First-principles data

[LAK] N on O's site in a stack of amorphous HfO2 and amorphous SiO2 between TiN(001) electrodes with 1.7 more O per nm², 2.1 Å from the electrode's outer plane at interface 2 (with the amorphous SiO2), at a site bonded to 1 Si + 1 Ti, 8.6×10¹³ per cm² (remark: one site in one model; only its sign was checked against measurements): electron barrier shift (positive for an increase in effective work function) = 0.12 eV
[r2SCAN meta-GGA] interstitial O in a stack with an a-SiO2 dielectric, TaN(001) top and bottom electrodes and 4.0 extra O per nm², 3.3 Å inside the electrode from interface 1, 8.0×10¹³ per cm² (remark: one site in one model; only its sign was checked against measurements): electron barrier shift (positive for an increase in effective work function) = -0.38 eV